When a KNbO3/BiGa0.25Sc0.75O3 heterostructure grown on SrTiO3(001) is calculated with a dielectric-dependent hybrid + SOC (remark: this method failed a lab check: barrier for electrons), the conduction band offset (BiGa0.25Sc0.75O3 relative to KNbO3) is 1.492 eV. We ran HSE06 + SOC on a SiGe (Ge fraction 0.28125)/Si0.875Ge0.0625Sn0.0625 heterostructure grown on Si(001) and found that its conduction band offset (Si0.875Ge0.0625Sn0.0625 relative to Si0.71875Ge0.28125) is -0.091 eV, its valence band offset (Si0.71875Ge0.28125 relative to Si0.875Ge0.0625Sn0.0625) is -0.002 eV, its theoretical bandgap of Si0.71875Ge0.28125 is 0.915 eV and its theoretical bandgap of Si0.875Ge0.0625Sn0.0625 is 0.822 eV. When an AlAs/In0.375Al0.625As0.25P0.75 heterostructure grown on GaAs(001) is calculated with HSE06 + SOC, the conduction band offset (In0.375Al0.625As0.25P0.75 relative to AlAs) is 0.020 eV, the valence band offset (AlAs relative to In0.375Al0.625As0.25P0.75) is 0.088 eV, the theoretical bandgap of AlAs is 1.971 eV and the theoretical bandgap of In0.375Al0.625As0.25P0.75 is 2.080 eV. When an Al0.5Ga0.5As0.9375Sb0.0625/GaAs heterostructure grown on GaAs(001) is calculated with HSE06 + SOC, the conduction band offset (GaAs relative to Al0.5Ga0.5As0.9375Sb0.0625) is -0.341 eV, the valence band offset (Al0.5Ga0.5As0.9375Sb0.0625 relative to GaAs) is -0.149 eV, the theoretical bandgap of Al0.5Ga0.5As0.9375Sb0.0625 is 1.793 eV and the theoretical bandgap of GaAs is 1.304 eV. We ran HSE06 + SOC on CdS0.9375Te0.0625/Zn0.3125Cd0.6875Se on Zn0.3125Cd0.6875Se(001) and found that its conduction band offset (Zn0.3125Cd0.6875Se relative to CdS0.9375Te0.0625) is 0.049 eV, its valence band offset (CdS0.9375Te0.0625 relative to Zn0.3125Cd0.6875Se) is -0.236 eV, its theoretical bandgap of CdS0.9375Te0.0625 is 1.763 eV and its theoretical bandgap of Zn0.3125Cd0.6875Se is 1.577 eV. When an AlAsSb (Sb fraction 0.3125)/AlAsSb (Sb fraction 0.6875) heterostructure grown on InP(001) is calculated with HSE06 + SOC, the conduction band offset (AlAs0.3125Sb0.6875 relative to AlAs0.6875Sb0.3125) is 0.119 eV, the valence band offset (AlAs0.6875Sb0.3125 relative to AlAs0.3125Sb0.6875) is -0.318 eV, the theoretical bandgap of AlAs0.6875Sb0.3125 is 1.523 eV and the theoretical bandgap of AlAs0.3125Sb0.6875 is 1.324 eV. When GaSb/Al0.9375Ga0.0625As0.125Sb0.875 on GaSb(001) is calculated with HSE06 + SOC, the conduction band offset (Al0.9375Ga0.0625As0.125Sb0.875 relative to GaSb) is 0.401 eV, the valence band offset (GaSb relative to Al0.9375Ga0.0625As0.125Sb0.875) is 0.487 eV, the theoretical bandgap of GaSb is 0.589 eV and the theoretical bandgap of Al0.9375Ga0.0625As0.125Sb0.875 is 1.478 eV. When In0.5Al0.5As/In0.75Al0.25As0.75P0.25 on InP(110) is calculated with HSE06 + SOC, the conduction band offset (In0.75Al0.25As0.75P0.25 relative to In0.5Al0.5As) is -0.199 eV, the valence band offset (In0.5Al0.5As relative to In0.75Al0.25As0.75P0.25) is -0.094 eV, the theoretical bandgap of In0.5Al0.5As is 1.420 eV and the theoretical bandgap of In0.75Al0.25As0.75P0.25 is 1.126 eV. When a Ge/SiGe (Ge fraction 0.75) heterostructure grown on Si0.25Ge0.75(110) is calculated with HSE06 + SOC, the conduction band offset (Si0.25Ge0.75 relative to Ge) is 0.039 eV, the valence band offset (Ge relative to Si0.25Ge0.75) is 0.258 eV, the theoretical bandgap of Ge is 0.646 eV and the theoretical bandgap of Si0.25Ge0.75 is 0.943 eV. We ran a dielectric-dependent hybrid + SOC on β-AlGaO3/β-Al1.25In0.25Ga0.5O3 on β-AlGaO3(010) and found that its conduction band offset (β-Al1.25In0.25Ga0.5O3 relative to β-AlGaO3) is -0.413 eV, its theoretical bandgap of β-AlGaO3 is 6.405 eV and its theoretical bandgap of β-Al1.25In0.25Ga0.5O3 is 6.107 eV. When a Hg0.25Zn0.25Mg0.5S/Hg0.125Mg0.875S0.9375Te0.0625 heterostructure grown on GaAs(001) is calculated with HSE06 + SOC, the conduction band offset (Hg0.125Mg0.875S0.9375Te0.0625 relative to Hg0.25Zn0.25Mg0.5S) is 0.268 eV, the valence band offset (Hg0.25Zn0.25Mg0.5S relative to Hg0.125Mg0.875S0.9375Te0.0625) is -0.118 eV, the theoretical bandgap of Hg0.25Zn0.25Mg0.5S is 2.727 eV and the theoretical bandgap of Hg0.125Mg0.875S0.9375Te0.0625 is 2.877 eV. When a GaAsSb (Sb fraction 0.6875)/InAlAs (In fraction 0.625) heterostructure grown on InP(110) is calculated with HSE06 + SOC, the conduction band offset (In0.625Al0.375As relative to GaAs0.3125Sb0.6875) is -0.281 eV, the valence band offset (GaAs0.3125Sb0.6875 relative to In0.625Al0.375As) is 0.749 eV, the theoretical bandgap of GaAs0.3125Sb0.6875 is 0.693 eV and the theoretical bandgap of In0.625Al0.375As is 1.162 eV. We ran HSE06 + SOC on an In0.0625Al0.4375Ga0.5N/GaN heterostructure grown on GaN(0001) and found that its conduction band offset (GaN relative to In0.0625Al0.4375Ga0.5N) is -0.318 eV, its theoretical bandgap of In0.0625Al0.4375Ga0.5N is 3.827 eV and its theoretical bandgap of GaN is 3.223 eV. We ran HSE06 + SOC on a MgTe/InSb heterostructure grown on InSb(110) (remark: this method failed a lab check: barrier for electrons) and found that its conduction band offset (InSb relative to MgTe) is -1.315 eV. When an In0.0625Al0.6875Ga0.25As/AlP heterostructure grown on GaAs(001) is calculated with HSE06 + SOC, the conduction band offset (AlP relative to In0.0625Al0.6875Ga0.25As) is -0.599 eV, the valence band offset (In0.0625Al0.6875Ga0.25As relative to AlP) is 0.564 eV, the theoretical bandgap of In0.0625Al0.6875Ga0.25As is 1.920 eV and the theoretical bandgap of AlP is 1.886 eV. We ran HSE06 + SOC on a HgMgTe (Hg fraction 0.625)/ZnCdTe (Zn fraction 0.3125) heterostructure grown on CdTe(001) and found that its conduction band offset (Zn0.3125Cd0.6875Te relative to Hg0.625Mg0.375Te) is 0.478 eV, its valence band offset (Hg0.625Mg0.375Te relative to Zn0.3125Cd0.6875Te) is 0.042 eV, its theoretical bandgap of Hg0.625Mg0.375Te is 0.767 eV and its theoretical bandgap of Zn0.3125Cd0.6875Te is 1.288 eV. We ran HSE06 + SOC on an AlGaP (Al fraction 0.4375)/In0.4375Al0.5625As0.25P0.75 heterostructure grown on AlAs0.6875P0.3125(001) and found that its conduction band offset (In0.4375Al0.5625As0.25P0.75 relative to Al0.4375Ga0.5625P) is 0.161 eV, its valence band offset (Al0.4375Ga0.5625P relative to In0.4375Al0.5625As0.25P0.75) is -0.031 eV, its theoretical bandgap of Al0.4375Ga0.5625P is 1.903 eV and its theoretical bandgap of In0.4375Al0.5625As0.25P0.75 is 2.032 eV. When a GaAsSb (Sb fraction 0.1875)/GaAsSb (Sb fraction 0.5) heterostructure grown on In0.375Ga0.625As(001) is calculated with HSE06 + SOC, the conduction band offset (GaAs0.5Sb0.5 relative to GaAs0.8125Sb0.1875) is 0.239 eV, the valence band offset (GaAs0.8125Sb0.1875 relative to GaAs0.5Sb0.5) is -0.210 eV, the theoretical bandgap of GaAs0.8125Sb0.1875 is 0.764 eV and the theoretical bandgap of GaAs0.5Sb0.5 is 0.793 eV. When GaAs/In0.75Ga0.25P0.875Sb0.125 on GaAs(001) is calculated with HSE06 + SOC, the conduction band offset (In0.75Ga0.25P0.875Sb0.125 relative to GaAs) is -0.088 eV, the valence band offset (GaAs relative to In0.75Ga0.25P0.875Sb0.125) is -0.047 eV, the theoretical bandgap of GaAs is 1.304 eV and the theoretical bandgap of In0.75Ga0.25P0.875Sb0.125 is 1.170 eV. When a Ca0.5Pb0.5HfO3/PbSnO3 heterostructure grown on Ca0.5Pb0.5HfO3(001) is calculated with a dielectric-dependent hybrid + SOC (remark: this method failed a lab check: barrier for electrons), the conduction band offset (PbSnO3 relative to Ca0.5Pb0.5HfO3) is -1.819 eV. We ran HSE06 + SOC on a GaSb/Hg0.1875Cd0.8125S0.75Te0.25 heterostructure grown on GaSb(110) (remark: this method failed a lab check: barrier for electrons) and found that its conduction band offset (Hg0.1875Cd0.8125S0.75Te0.25 relative to GaSb) is -0.776 eV. When a Ge/Hg0.375Zn0.625S0.9375Te0.0625 heterostructure grown on AlAs(110) is calculated with HSE06 + SOC (remark: this method failed a lab check: barrier for electrons), the conduction band offset (Hg0.375Zn0.625S0.9375Te0.0625 relative to Ge) is -0.408 eV. We ran HSE06 + SOC on an Al0.75Ga0.25As0.4375P0.5625/Al0.25Ga0.75As0.4375P0.5625 heterostructure grown on AlAs0.4375P0.5625(001) and found that its conduction band offset (Al0.25Ga0.75As0.4375P0.5625 relative to Al0.75Ga0.25As0.4375P0.5625) is 0.261 eV, its valence band offset (Al0.75Ga0.25As0.4375P0.5625 relative to Al0.25Ga0.75As0.4375P0.5625) is -0.287 eV, its theoretical bandgap of Al0.75Ga0.25As0.4375P0.5625 is 2.048 eV and its theoretical bandgap of Al0.25Ga0.75As0.4375P0.5625 is 2.022 eV. When Al0.5Ga0.5N/Al0.125Ga0.875N on GaN(0001) is calculated with HSE06 + SOC, the conduction band offset (Al0.125Ga0.875N relative to Al0.5Ga0.5N) is -0.425 eV, the theoretical bandgap of Al0.5Ga0.5N is 4.121 eV and the theoretical bandgap of Al0.125Ga0.875N is 3.466 eV.